DFT results

formula & symmetry & system & method & density of states within about 0.4 eV of the Fermi level [states/eV per atom] \\
\hline
tetragonal Y₂Pd₅Si₂ & P4/mmm, tetragonal & neutral yttrium vacancy defect (12-fold site), 36-atom cell & OFR2 & 0.454 \\